Computed values

Task: estimate the GGA-PBEsol result for fluorite-type PtGa2 in Fm-3m (r2SCAN structure).
Answer: Fermi velocity averaged over the Fermi surface 11.2 ×10⁵ m/s

Task: estimate the r2SCAN + spin-orbit coupling result for Y5Ir3 in P63/mcm (r2SCAN structure) (remark: the structure isn't fully relaxed).
Answer: Fermi velocity averaged over the Fermi surface 2.35 ×10⁵ m/s

Task: estimate the r2SCAN meta-GGA result for CoBe12 in I4/mmm (r2SCAN structure).
Answer: Fermi velocity averaged over the Fermi surface 5.92 ×10⁵ m/s

Task: estimate the HSE06 hybrid DFT result for LuNi2 Laves phase in Fd-3m (r2SCAN structure).
Answer: Fermi velocity averaged over the Fermi surface 5.45 ×10⁵ m/s

Task: estimate the r2SCAN + spin-orbit coupling result for SrZn5 in P6/mmm (r2SCAN structure).
Answer: Fermi velocity averaged over the Fermi surface 9.17 ×10⁵ m/s

Task: estimate the r2SCAN meta-GGA result for ZrCu2Cd in Fm-3m (r2SCAN structure).
Answer: Fermi velocity averaged over the Fermi surface 6.05 ×10⁵ m/s

Q: What does r2SCAN meta-GGA give for La2H5 in I4_1/amd (r2SCAN structure)?
A: The Fermi velocity averaged over the Fermi surface is 4.26 ×10⁵ m/s.

Q: What does r2SCAN meta-GGA give for ZrSn2 in Fddd (r2SCAN structure, axes a < b < c)?
A: The Fermi velocity averaged over the Fermi surface is 8.12 ×10⁵ m/s.

Task: estimate the HSE06 hybrid DFT result for Nb4CuSi in P4/mcc (r2SCAN structure).
Answer: Fermi velocity averaged over the Fermi surface 3.58 ×10⁵ m/s

Task: estimate the HSE06 hybrid DFT result for Lu5In3 in P6_3/mcm (r2SCAN structure) (remark: a lower, magnetic state may exist).
Answer: Fermi velocity averaged over the Fermi surface 2.63 ×10⁵ m/s

Q: What does GGA-PBEsol give for Pd2In3 in P-3m1 (r2SCAN structure)?
A: The Fermi velocity averaged over the Fermi surface is 9.42 ×10⁵ m/s.

Q: What does r2SCAN + spin-orbit coupling give for NbNiSi in Pnma (r2SCAN structure, axes b < a < c)?
A: The Fermi velocity averaged over the Fermi surface is 2.50 ×10⁵ m/s.

Task: estimate the r2SCAN meta-GGA result for La3HfBi5 in P6_3/mcm (r2SCAN structure) (remark: without dispersion, so weakly bound layers or chains may lie too far apart).
Answer: Fermi velocity averaged over the Fermi surface 7.50 ×10⁵ m/s

Task: estimate the HSE06 hybrid DFT result for Li8Pb3 in R-3m (r2SCAN structure).
Answer: Fermi velocity averaged over the Fermi surface 8.82 ×10⁵ m/s

Task: estimate the r2SCAN + spin-orbit coupling result for ScIrGe in Pnma (r2SCAN structure, axes b < a < c).
Answer: Fermi velocity averaged over the Fermi surface 2.82 ×10⁵ m/s

Q: What does GGA-PBEsol give for Mo2Ni6P3 in Pmmn (r2SCAN structure, axes a < c < b)?
A: The Fermi velocity averaged over the Fermi surface is 1.76 ×10⁵ m/s.

Task: estimate the r2SCAN meta-GGA result for SrNiSi3 in I4mm (r2SCAN structure).
Answer: Fermi velocity averaged over the Fermi surface 7.31 ×10⁵ m/s

Task: estimate the LAK result for HgCd2 in I4/mmm (r2SCAN structure).
Answer: Fermi velocity averaged over the Fermi surface 14.0 ×10⁵ m/s

Task: estimate the HSE06 hybrid DFT result for Y3Cu4Sn4 in Immm (r2SCAN structure, axes a < b < c).
Answer: Fermi velocity averaged over the Fermi surface 7.85 ×10⁵ m/s

Q: What does r2SCAN + spin-orbit coupling give for ScSn2 in I4_1/amd (r2SCAN structure)?
A: The Fermi velocity averaged over the Fermi surface is 6.12 ×10⁵ m/s.

Q: What does r2SCAN + spin-orbit coupling give for ZrRu3C in Pm-3m (r2SCAN structure)?
A: The Fermi velocity averaged over the Fermi surface is 5.82 ×10⁵ m/s.

Q: What does GGA-PBEsol give for CsCl-type CaCd (r2SCAN structure)?
A: The Fermi velocity averaged over the Fermi surface is 8.17 ×10⁵ m/s.

Q: What does r2SCAN meta-GGA give for Zr3Hg in Pm-3n (r2SCAN structure)?
A: The Fermi velocity averaged over the Fermi surface is 4.18 ×10⁵ m/s.

Q: What does LAK give for LiIn in Fd-3m (r2SCAN structure) (remark: the lattice has imaginary phonons at 295 K in one or more functionals)?
A: The Fermi velocity averaged over the Fermi surface is 7.71 ×10⁵ m/s.

Q: What does r2SCAN + spin-orbit coupling give for LaNi2In in Pmma (r2SCAN structure, axes b < a < c)?
A: The Fermi velocity averaged over the Fermi surface is 4.51 ×10⁵ m/s.

Q: What does LAK give for CaNiGe2 in Cmcm (r2SCAN structure, axes c < a < b)?
A: The Fermi velocity averaged over the Fermi surface is 6.75 ×10⁵ m/s.

Task: estimate the LAK result for La2B3Cl in P-6m2 (r2SCAN structure).
Answer: Fermi velocity averaged over the Fermi surface 2.49 ×10⁵ m/s

Q: What does r2SCAN + spin-orbit coupling give for ReGa3 in P4_2/mnm (r2SCAN structure)?
A: The Fermi velocity averaged over the Fermi surface is 2.13 ×10⁵ m/s.

Q: What does HSE06 hybrid DFT give for HfAg in P4/nmm (r2SCAN structure)?
A: The Fermi velocity averaged over the Fermi surface is 6.23 ×10⁵ m/s.

Task: estimate the GGA-PBEsol result for D019 MoRh3 (r2SCAN structure).
Answer: Fermi velocity averaged over the Fermi surface 4.24 ×10⁵ m/s

Q: What does r2SCAN + spin-orbit coupling give for Y3NiAl3Ge2 in P-62m (r2SCAN structure)?
A: The Fermi velocity averaged over the Fermi surface is 4.52 ×10⁵ m/s.

Q: What does GGA-PBEsol give for D022-TiGa3 (r2SCAN structure)?
A: The Fermi velocity averaged over the Fermi surface is 6.27 ×10⁵ m/s.